Computed values

Formula & Symmetry & System & Method & Remark & Electron affinity [eV] & lab value \\
\hline
Cd$_2$SbPS$_6$ & Cm & 2D sheet, 1 layer thick & HSEsol & doubtful & 4.4 & - \\
platinum(IV) sulfide & - & 2D sheet & revTPSS & - & 4.5 & - \\
ZnSn3O4 & I4mm & sheet, 2 layers & PBE+D3(BJ)+U & doubtful & 3.6 & - \\
Al3P2As & Pmn21 & (100) surface, 7.9 Å film & RPBE & - & 4.2 & - \\
rhombohedral SbI3 & R-3 & sheet, 2 layers & DFT-HSE06 & - & 3.8 & - \\
GeSb$_2$Se$_4$ & R3m & 2D sheet, 1 layer thick & rev-vdW-DF2 & doubtful & 5.0 & - \\
ordered AlSe$_{0.5}$S$_{0.5}$ & R3m & 2D sheet, N = 2 layers & DFT-PBEsol & doubtful & 4.2 & - \\
ordered GeS$_{0.5}$Se$_{0.5}$ & - & 2D sheet & DFT-PBE & doubtful: the k-points may have missed a band edge, or a crossing of bands & 3.4 & - \\
Si5CGe4 & Imm2 & (100) surface, 3.7 Å film & DFT-PBEsol & - & 4.4 & - \\
GaAl2As3 & I-4m2 & (100) surface, 4.0 Å film & DFT-PBE & - & 3.7 & - \\
InGaAlAs3 & P3m1 & (11-20) surface, 8.3 Å film & DFT-PBE & - & 3.9 & - \\
2H-LiNbS$_2$ & - & (11-20) facet, 8.3 Å slab & DFT-PBEsol & - & 4.1 & - \\
MgZr2O5 & Cmcm & (001) surface, 5.2 Å film & DFT-PBEsol & - & 1.9 & - \\
InAlSe3 & R3c & (11-20) surface, 10.0 Å film & PW91 & - & 4.9 & - \\
In$_3$P$_2$As & I-4m2 & (100) facet, 6.4 Å slab & HSE03 & - & 4.3 & - \\
wurtzite gallium(III) arsenide & P6$_3$mc & (11-20) facet, 10.2 Å slab & RPBE & - & 3.5 & GaAs (cubic, F-43m): electron affinity = 4.07 eV \\
Ge$_2$Sc$_2$Se$_2$Te$_3$ & Cm & (010) facet, 8.5 Å slab & DFT-HSE06 & - & 3.5 & - \\
bismuth oxyselenide & I4/mmm & (101) facet, 11.1 Å slab & HSE06@PBE & - & 3.0 & - \\
Ga$_2$BAs$_3$ & P3m1 & (11-20) facet, 5.8 Å slab & DFT-PBEsol & - & 5.0 & - \\
WS2 & - & sheet & DFT-HSE06 & - & 3.8 & - \\
HfSSe & P3m1 & 2D sheet, N = 5 layers & PBE+D3(BJ) & - & 5.1 & - \\
rock-salt lead(II) selenide & Fm-3m & (110) facet, 19.8 Å slab & DFT-PBE & - & 4.2 & PbSe (Fm-3m): electron affinity = 4.2 eV \\
CdSn2O3 & C2/m & (100) surface, 9.1 Å film & DFT-PBE & - & 2.9 & - \\
BiSbTeSe$_2$ & - & 2D sheet & DFT-r2SCAN & doubtful & 4.7 & - \\